Computed values

Compound & Space group & Case & Functional & Result \\
\hline
27R-SiC & R3m & - & r2SCAN & lattice thermal conductivity along the most conductive direction at room temperature (BTE, r2SCAN) 398.86 W m⁻¹ K⁻¹ \\
orthorhombic MgCdSe2 & Pna21 & temperature: 300 & r2SCAN & lattice thermal conductivity along the most conductive direction at room temperature (BTE, r2SCAN) 5.23 W m⁻¹ K⁻¹; isotopically pure average lattice thermal conductivity at room temperature (r2SCAN, BTE) 4.91 W m⁻¹ K⁻¹; r2SCAN BTE 4ph share of heat-carrying phonon scattering at room temperature 17.0 %; phonon mean free path at which the normalized cumulative κL reaches 0.5 (BTE with r2SCAN, T = 300 K) 120.7 nm; κ_lat along the a axis at room temperature from the phonon Boltzmann equation in r2SCAN 4.49 W m⁻¹ K⁻¹; r2SCAN lattice thermal conductivity κL in the b direction at room temperature from the phonon Boltzmann equation 4.68 W m⁻¹ K⁻¹ \\